methyl-functionalized amorphous SiO2 (model of SiOCH) with 2.8 Si-CH3/nm² and 1.4 OH/nm², reaction ethanedithiol → C2H5S2* + H* (by S-H scission, opening one of the surface's Si-O bonds; ethanedithiol = 1,2-ethanedithiol), 1.45 nm² supercell, gas pressure 10 Pa by transition-state theory on r2SCAN+rVV10 (remark: this method missed its lab check on sticking probabilities; one patch of a glass that a learned potential made; the slab may have a lower form) => Arrhenius activation energy of the reaction from the adsorbed state (250 °C) 1.38 eV, log10 of the prefactor of the reaction from the adsorbed state in s⁻¹ (250 °C) 11.8, log10 of the rate constant of the reaction from the adsorbed state in s⁻¹ (250 °C) -1.5, log10 of the reverse rate constant in s⁻¹ (250 °C) 4.2, log10 of the forward rate per site in s⁻¹, ignoring the reverse reaction (250 °C) -6.9
bare TiN(100), reaction SiH2I2 → SiH2I* + I* at a full inhibitor layer of butanethiol (bound by BuSH → C4H9S* + ½ H2; 5.6 per nm²), less one molecule per cell,, 1.78 nm² cell, gas at 10 Pa by transition-state theory on rev-vdW-DF2//r2SCAN+rVV10 (remark: not checked against measurements; from a constrained structure, not a true saddle; the reference layer relaxed to a lower form; the top may be a constrained point on the way into the layer; with estimated vibrations) => Arrhenius activation energy of the reaction from the adsorbed state (400 °C) 0.47 eV, log10 of the rate constant of the reaction from the adsorbed state in s⁻¹ (400 °C) 8.6, log10 of the reverse rate constant in s⁻¹ (400 °C) 8.2, log10 of the forward rate per site in s⁻¹, ignoring the reverse reaction (400 °C) -2.4
OH-covered Cu2O(100) (5.6 bridging OH per nm²), a model for native Cu oxide, reaction Ru(tmm)(CO)3 → Ru(tmm)(CO)2* + CO (Ru(tmm)(CO)3 = tricarbonyl(trimethylenemethane)ruthenium) at a full inhibitor layer of ethanol (bound by EtOH + OH* → C2H5O* + H2O; 5.6 per nm²), less one molecule per cell,, 1.43 nm² supercell, gas pressure 10 Pa by transition-state theory on optB88-vdW//r2SCAN+rVV10 (remark: not checked against measurements; with estimated vibrations) => Arrhenius activation energy of the reaction from the adsorbed state (250 °C) 2.56 eV, log10 of the rate constant of the reaction from the adsorbed state in s⁻¹ (250 °C) -12.3, log10 of the reverse rate constant in s⁻¹ (250 °C) 0.7, Arrhenius activation energy of desorption of the gaseous product (250 °C) 1.06 eV, log10 of the rate constant of desorption of the gaseous product in s⁻¹ (250 °C) 5.6, log10 of the reaction probability per collision (250 °C) -23.4
NH2/NH-terminated amorphous Si3N4 (4.3 NH2/nm², 4.3 NH/nm²), reaction [C4H11O3Si]* + Mo(CO)6 → [C4H11O3Si]Mo(CO)5* + CO at a full inhibitor layer of butyltrihydroxysilane (bound by Si(nBu)(OH)3 + NH2* → SiC4H11O3* + NH3; 3.4 per nm²), less one molecule per cell,, 1.16 nm² supercell, gas pressure 10 Pa by transition-state theory on HSE06-D3(BJ)//r2SCAN+rVV10 (remark: not checked against measurements; an unconfirmed saddle; its edge-sharing tetrahedra may be unusually reactive; one patch of a glass that a learned potential made; the reference layer relaxed to a lower form; the slab has a lower form; with estimated vibrations) => Arrhenius activation energy of the reaction from the adsorbed state (250 °C) 1.51 eV, log10 of the rate constant of the reaction from the adsorbed state in s⁻¹ (250 °C) -2.9, log10 of the reverse rate constant in s⁻¹ (250 °C) 6.1, log10 of the reaction probability per collision (250 °C) -12.1
Mo native oxide, modeled as a-MoO3 with 4.1 OH/nm², reaction O-H* + Hf(NO3)4 → O-Hf(NO3)3* + HNO3, 1.46 nm² supercell, gas pressure 10 Pa by transition-state theory on ωB97M-V//r2SCAN+rVV10 (remark: r2SCAN+rVV10 missed its lab check on sticking probabilities; one patch of a glass that a learned potential made) => Arrhenius activation energy of the reaction from the adsorbed state (250 °C) 0.68 eV, log10 of the rate constant of the reaction from the adsorbed state in s⁻¹ (250 °C) 7.6, log10 of the reaction probability per collision (250 °C) -2.8
amorphous Al2O3 surface with an OH density of 7.2 nm⁻², reaction [C5H9O2]* + MoO2Cl2 → Cl* + [C5H9O2]MoO2Cl* at a full inhibitor layer of pivalic acid (bound by tBuCOOH + OH* → C5H9O2* + H2O; 3.6 per nm²), 1.11 nm² supercell, gas pressure 10 Pa by transition-state theory on optB88-vdW//r2SCAN+rVV10 (remark: not checked against measurements; a higher saddle may lie on the way; an unconfirmed saddle; one patch of a glass that a learned potential made; the slab has a lower form; with estimated vibrations) => Arrhenius activation energy of the reaction from the adsorbed state (400 °C) 2.33 eV, log10 of the rate constant of the reaction from the adsorbed state in s⁻¹ (400 °C) -5.1, log10 of the reverse rate constant in s⁻¹ (400 °C) 4.2, log10 of the forward rate per site in s⁻¹, ignoring the reverse reaction (400 °C) -15.3
bare Ru(0001), reaction Hf(NEtMe)4 → C12H31HfN4* + H* (by C-H scission; Hf(NEtMe)4 = tetrakis(ethylmethylamido)hafnium) at a full inhibitor layer of trimethoxy(propyl)silane (bound by Si(nPr)(OMe)3 → SiC6H15O3* + ½ H2; 1.9 per nm²), less one molecule per cell,, 1.57 nm² cell, gas at 10 Pa by transition-state theory on rev-vdW-DF2//r2SCAN+rVV10 (remark: not checked against measurements; with estimated vibrations) => Arrhenius activation energy of the reaction from the adsorbed state (250 °C) 0.96 eV, log10 of the rate constant of the reaction from the adsorbed state in s⁻¹ (250 °C) 3.9, log10 of the reverse rate constant in s⁻¹ (250 °C) 5.2, log10 of the reaction probability per collision (250 °C) -3.7
bare W(110), reaction C4H9* + H2 → C4H10 + H* at a full inhibitor layer of butanethiol (bound by BuSH → C4H9* + S* + ½ H2; 2.7 per nm²), 1.48 nm² cell, gas at 10 Pa by transition-state theory on r2SCAN+rVV10 (remark: this method missed its lab check on layers' densities and losses; a higher saddle may lie on the way) => Arrhenius activation energy of the reaction from the adsorbed state (250 °C) 0.08 eV, log10 of the prefactor of the reaction from the adsorbed state in s⁻¹ (250 °C) 10.1, log10 of the rate constant of the reaction from the adsorbed state in s⁻¹ (250 °C) 9.3, log10 of the reverse rate constant in s⁻¹ (250 °C) 4.2, log10 of the reaction probability per collision (250 °C) -2.9
bare Cu(111) surface, reaction [C5H7O2]* + Hf(NEtMe)4 → NEtMe* + [C5H7O2]Hf(NEtMe)3* (Hf(NEtMe)4 = tetrakis(ethylmethylamido)hafnium) at a full inhibitor layer of acetylacetone (enol) (bound by Hacac → C5H7O2* + ½ H2; 2.7 per nm²), less one molecule per cell,, 1.48 nm² supercell, gas pressure 10 Pa by transition-state theory on rev-vdW-DF2//r2SCAN+rVV10 (remark: not checked against measurements; from a constrained structure, not a true saddle; with estimated vibrations) => Arrhenius activation energy of the reaction from the adsorbed state (250 °C) 0.09 eV, log10 of the rate constant of the reaction from the adsorbed state in s⁻¹ (250 °C) 11.6, log10 of the forward rate per site in s⁻¹, ignoring the reverse reaction (250 °C) 3.3
bare Co(0001) surface, reaction Ru(tmm)(CO)3 → C7H5O3Ru* + H* (by C-H scission; Ru(tmm)(CO)3 = tricarbonyl(trimethylenemethane)ruthenium) at a full inhibitor layer of butanethiol (bound by BuSH → C4H9S* + ½ H2; 6.1 per nm²), 1.47 nm² supercell, gas pressure 10 Pa by transition-state theory on rev-vdW-DF2//r2SCAN+rVV10 (remark: not checked against measurements; from a constrained structure, not a true saddle; the inhibitors move aside, over an unknown barrier; the top may be a constrained point on the way into the layer; with estimated vibrations) => Arrhenius activation energy of the reaction from the adsorbed state (250 °C) 6.75 eV, log10 of the rate constant of the reaction from the adsorbed state in s⁻¹ (250 °C) -52.6, log10 of the reaction probability per collision (250 °C) -69.0
amorphous TiO2 with 4.1 OH per nm², reaction O-H* + RuO4 → O-RuO3(OH)*, 1.46 nm² cell, gas at 10 Pa by transition-state theory on rev-vdW-DF2//r2SCAN+rVV10 (remark: this method missed its lab check on sticking probabilities; one patch of a glass that a learned potential made) => Arrhenius activation energy of the reaction from the adsorbed state (250 °C) 1.07 eV, log10 of the rate constant of the reaction from the adsorbed state in s⁻¹ (250 °C) 1.1, log10 of the reverse rate constant in s⁻¹ (250 °C) 9.7, log10 of the forward rate per site in s⁻¹, ignoring the reverse reaction (250 °C) -7.5
wurtzite CoO(0001) with 5.7 bridging OH per nm² (a model of cobalt's native oxide), reaction O-H* + Hf(NMe2)4 → O-Hf(NMe2)3* + HNMe2 (Hf(NMe2)4 = tetrakis(dimethylamido)hafnium) at a full inhibitor layer of aniline (bound by aniline + OH* → C6H6N* + H2O; 3.6 per nm²), 1.40 nm² cell, gas at 10 Pa by transition-state theory on HSE06-D3(BJ)//r2SCAN+rVV10 (remark: not checked against measurements; with estimated vibrations) => Arrhenius activation energy of the reaction from the adsorbed state (250 °C) 1.45 eV, log10 of the rate constant of the reaction from the adsorbed state in s⁻¹ (250 °C) -6.2, log10 of the reaction probability per collision (250 °C) -18.0
hydroxylated m-ZrO2(-111) surface (4.5 bridging OH/nm²), reaction O-H* + Hf(OtBu)4 → O-Hf(OtBu)3* + tBuOH (Hf(OtBu)4 = tetrakis(tert-butoxo)hafnium), 1.33 nm² supercell, gas pressure 10 Pa by transition-state theory on r2SCAN+rVV10 (remark: this method missed its lab check on sticking probabilities; includes a rearrangement of the surface) => Arrhenius activation energy of the reaction from the adsorbed state (250 °C) 0.42 eV, log10 of the prefactor of the reaction from the adsorbed state in s⁻¹ (250 °C) 13.5, log10 of the rate constant of the reaction from the adsorbed state in s⁻¹ (250 °C) 9.5
bare Pt(111) surface, reaction [C2H3O2]* + MoCl5 → Cl* + [C2H3O2]MoCl4* at a full inhibitor layer of acetic acid (bound by AcOH → C2H3O2* + ½ H2; 7.2 per nm²), 1.67 nm² supercell, gas pressure 10 Pa by transition-state theory on r2SCAN+rVV10 (remark: not checked against measurements; an unconfirmed saddle; each molecule is taken to wait as the bound ion; the adsorbed precursor is ionized, so this holds only at about one per cell; with estimated vibrations) => Arrhenius activation energy of the reaction from the adsorbed state (400 °C) 2.94 eV, log10 of the prefactor of the reaction from the adsorbed state in s⁻¹ (400 °C) 11.9, log10 of the rate constant of the reaction from the adsorbed state in s⁻¹ (400 °C) -10.1
amorphous Ta2O5 with 4.7 OH per nm², reaction O-[C4H12NSi]* + Ru(EtCp)2 → O-Ru(EtCp)* + [C4H12NSi]EtCp (Ru(EtCp)2 = bis(ethylcyclopentadienyl)ruthenium) at a full inhibitor layer of bis(dimethylamino)dimethylsilane (bound by SiMe2(NMe2)2 + H* → SiC4H12N* + C2H7N; 3.1 per nm²), 1.27 nm² cell, gas at 10 Pa by transition-state theory on ωB97M-V//r2SCAN+rVV10 (remark: not checked against measurements; from a constrained structure, not a true saddle; one patch of a glass that a learned potential made; the slab has a lower form; with estimated vibrations) => Arrhenius activation energy of the reaction from the adsorbed state (250 °C) 5.99 eV, log10 of the rate constant of the reaction from the adsorbed state in s⁻¹ (250 °C) -45.7, log10 of the reaction probability per collision (250 °C) -57.9
amorphous HfO2 surface with an OH density of 6.7 nm⁻², reaction O-H* + MoO2Cl2 → O-MoO2Cl* + HCl at a full inhibitor layer of aniline (bound by aniline + OH* → C6H6N* + H2O; 4.2 per nm²), 1.19 nm² supercell, gas pressure 10 Pa by transition-state theory on HSE06-D3(BJ)//r2SCAN+rVV10 (remark: not checked against measurements; an unconfirmed saddle; one patch of a glass that a learned potential made; with estimated vibrations) => Arrhenius activation energy of the reaction from the adsorbed state (400 °C) 0.69 eV, log10 of the rate constant of the reaction from the adsorbed state in s⁻¹ (400 °C) 5.5, log10 of the reaction probability per collision (400 °C) -7.7